| crystal | space group | theory | remark | result |
|---|---|---|---|---|
| BaErNi<sub>2</sub>O<sub>5</sub> | P4/mmm | DFT-r2SCAN | 4f levels left out | calculated gap between occupied and unoccupied bands at the sampled k-points (may overestimate the band gap, reported as 0 below 0.1 eV) 0.00 eV |
| ZrNbSi2 | Pmmm | DFT (LDA) | - | N(E) within ~0.2 eV of E<sub>F</sub> 0.575 states/eV per atom; ⟨v<sub>F</sub>⟩ 5.125 10⁵ m/s |